Calculated properties

We ran PBEsol on rescaled r2SCAN geometries on a pair of substitutional Ti and P atoms on the Mo sublattice of Mo (Im3̄m) (108-site supercell, 5.22 Å apart, on lattice sites 5.23 Å apart, sharing no host neighbours) (remark: the same calculation in r2SCAN missed its lab check on indium's pairs in Cu and Ag) and found that its Eb (positive if bound) is 0.007 eV.

We ran RPBE on rescaled r2SCAN geometries on a pair of substitutional Co and Mn atoms on the Cu sublattice of Cu (Fm3̄m) (108-site supercell, 4.38 Å apart, on lattice sites 4.37 Å apart, sharing 2 host neighbours, parallel moments) (remark: the same calculation in r2SCAN missed its lab check on indium's pairs in Cu and Ag) and found that its Eb (positive if bound) is 0.043 eV.

We ran r2SCAN on the Ni_Ru + O_i defect complex in Ru (P6₃/mmc) (96-site supercell) (remark: not checked against measurements) and found that its binding energy Eb in the most energetically favorable arrangement identified (positive values indicate attraction) is 0.745 eV.